Computed values

a-SiO$_{2}$ slab with 4.1 surface OH per nm², reaction O-H* + MoCp2H2 → O-MoH(C5H5)2* + H2 (MoCp2H2 = bis(cyclopentadienyl)dihydridomolybdenum) at a full inhibitor layer of bis(dimethylamino)dimethylsilane (bound by SiMe2(NMe2)2 + H* → SiC4H12N* + C2H7N; 2.1 per nm²), less one molecule per cell,, slab cell with a surface area of 1.45 nm²
functional: r²SCAN+rVV10
remark: a spectator ligand has slipped on or left its metal; includes a rearrangement of the surface; one patch of a glass that a learned potential made; the reference layer relaxed to a lower form; the slab has a lower form
reacting H-H distance at the TS: 1.68 Å
reacting Mo···O separation at the transition state: 2.30 Å
reacting O···H separation at the transition state: 0.98 Å
reacting Mo···H separation at the transition state: 1.72 Å